- Al6As7B (R3m): DFT-r2SCAN electron band mass 0.12 m₀
- In3O12Sc3W (R3): DFT-r2SCAN (remark: doubtful) electron band mass 2.90 m₀
- Au2I4RbTl (I222): DFT-r2SCAN (remark: doubtful) electron band mass 1.08 m₀
- ZnGa2S4 (zinc gallium sulfide) (P-3m1): MGGAC electron band mass 0.31 m₀
- Na2S4SiZn (Pc), on the lattice of Ag2ZnSiS4: N12 electron band mass 0.37 m₀
- Mg2SiO4 (dimagnesium silicate) (P-3m1): DFT-r2SCAN electron band mass 0.42 m₀
- SrMg2Sb2O8 (P-3): DFT-PBEsol electron band mass 0.46 m₀
- Bi2O4Zn (C2/m): HISS (remark: doubtful) electron band mass 0.57 m₀
- ZnO (zinc monoxide) (P3m1), +2.4% biaxial strain in the (0001) plane: DFT-r2SCAN electron band mass 0.18 m₀; vs experiment: unstrained ZnO (hexagonal (C6v), P63mc): electron mass 0.28 m_e (single crystal)
- HgMgSeTe (Pmn21): DFT-PBEsol electron band mass 0.07 m₀
- BrLiO2 (Cmcm): rev-vdW-DF2 electron band mass 1.14 m₀
- Cu2BiScSe4 (Amm2): DFT-r2SCAN electron band mass 0.36 m₀
- C7H4Br2Se (P21/m): PBEsol+D3(BJ) (remark: doubtful) electron band mass 1.33 m₀
- AuO7S2Ta (Cmcm): rev-vdW-DF2 electron band mass 0.84 m₀
- CdO4U (R-3m), +4.5% biaxial strain in the (0001) plane: mBEEF (remark: doubtful) electron band mass 4.11 m₀
- C22H24S2 (P-1), at 2 GPa: rVV10 electron band mass 4.38 m₀
- C2H5N3O3 (Cc), at 3 GPa: HISS electron band mass 1.95 m₀
- MgHgZn2S3Se (Cm): r2SCAN+rVV10 electron band mass 0.16 m₀
- N (elemental nitrogen) (P-1), at 3 GPa: r2SCAN+D3(BJ) electron band mass 1.03 m₀
- RbTe (Pbam), +1.6% uniaxial strain along [100]: DFT-r2SCAN (remark: doubtful) electron band mass 0.94 m₀
- MgNa4Se6Si2 (C2), -3% uniaxial strain along [100], other dimensions held: DFT-PBEsol electron band mass 0.70 m₀
- GeInNaS4 (I-4): WC electron band mass 0.39 m₀
- PbSb2O6 (lead metaantimonate) (P-31m), -4.5% biaxial strain in the (0001) plane, other dimensions held: DFT-r2SCAN electron band mass 0.40 m₀
- SnGe3Si6 (Imm2): DFT-r2SCAN (remark: doubtful: the gap is so narrow that the bands may be inverted) electron band mass 0.27 m₀
- Br2Cl4Hf3 (P3m1), -2.25% biaxial strain in the (0001) plane, other dimensions held: HSE06+D3 electron band mass 0.51 m₀
- MgHg2ZnTe4 (P-4m2), +1% uniaxial strain along [001]: r2SCAN+rVV10+SOC electron band mass 0.06 m₀
- Ag4AuCuTa2Te8 (I-4m2): DFT-r2SCAN (remark: doubtful) electron band mass 0.98 m₀
- Sn4TeS7 (P3m1), +3% biaxial strain in the (0001) plane: r2SCAN+rVV10 electron band mass 0.46 m₀
- MoSe7TeW3 (P3m1): DFT (LDA) electron band mass 0.59 m₀
- CoCsH6Hg (P312), at 3 GPa: DFT-PBEsol electron band mass 0.90 m₀
- GeMg4Sb8Sn3 (P1): DFT-r2SCAN (remark: doubtful) electron band mass 0.09 m₀
- K4Li2AlGaP4 (I222), at 2 GPa: DFT-r2SCAN electron band mass 0.71 m₀